Simulation summary

Task: estimate the r2SCAN+rVV10//rev-vdW-DF2 result for CH₂NH* dissociation into CH₂* and NH* on Mo(321) (remark: not checked against measurements).
Answer: reaction energy (each species adsorbed separately) -0.91 eV

Q: What does rev-vdW-DF2//r2SCAN+rVV10 give for the reaction Ru(PhEt)(Et-chd·H)* + H2 → Ru(Et-chd·H)(H2)* + PhEt on amorphous SiO₂ (4.1 OH/nm²) after the reaction O-H* + Ru(PhEt)(Et-chd) → O-Ru(PhEt)(Et-chd·H)* (simulation cell cross-section 1.45 nm²) (remark: not checked against measurements; one patch of a glass that a learned potential made; the precursor's own reaction is doubtful; the slab has a lower form)?
A: The reaction energy (from the separated reactants to the separated products) is 1.39 eV.

Task: estimate the RPBE//rev-vdW-DF2 result for the surface reaction BOC(CH₃)(CHC(CH₃)(O))(ads) → acac(ads) + B(ads) on Ru(0001) (acac: acetylacetonate) (remark: not checked against measurements).
Answer: reaction energy (each species adsorbed separately) 0.57 eV

Task: estimate the RPBE//r2SCAN+rVV10 result for the etch step (*Cl)2(*OH)3InCl → the surface without it + InCl3(g) (InCl3 leaving; once the site has reacted with 3 HCl) on clean surface of amorphous InGaZnO₄ (1.16 nm^2 surface supercell) (remark: not checked against measurements; one patch of a glass that a learned potential made).
Answer: reaction energy (to the separated products) 0.45 eV